DFT results

Compound  Space group  Case  Theory  Remark  Formation energy from the elements [eV per atom]
Co9WTa2  R-3m, no. 166  -  MACE-MPA-0 (machine-learned potential)  -  -0.18
ZrHfCs4I8Br4  C2/m, no. 12  -  r2SCAN meta-GGA  doubtful: it includes the strain energy of another functional's geometry  -1.76
orthorhombic germanium(II) sulfide  Pnma, no. 62  two-dimensional structure, thickness 1 layer  SevenNet-0 (machine-learned potential)  doubtful: it includes the strain energy of another functional's geometry  -0.24
ordered Sn0.25Si0.75C  P-43m, no. 215  -  DFT-LDA  -  0.08
WPdO4  Cmmm, no. 65  -  rev-vdW-DF2  -  -1.53
ScInNP  R3m, no. 160  -  PET-MAD-S 1.6+D3(BJ) (machine-learned potential)  -  -0.86
Tl2Cs2BrCl5  I4mm, no. 107  -  PBEsol+D3(BJ)  -  -1.58
ordered Hg0.5Zn0.5Te  R3m, no. 160  -  DFT-LDA  -  -0.24
W2Ta  P-3m1, no. 164  -  PET-MAD-S 1.6 (machine-learned potential)  -  -0.07
GeSb2SeTe3  R3m, no. 160  -  r2SCAN+rVV10  doubtful: it includes the strain energy of another functional's geometry  -0.12
Hg2P3Cl  C2/c, no. 15  -  DFT (PBEsol)  -  -0.24
Ni2FeMn  I-4m2, no. 119  -  MACE-MPA-0 (machine-learned potential)  -  -0.03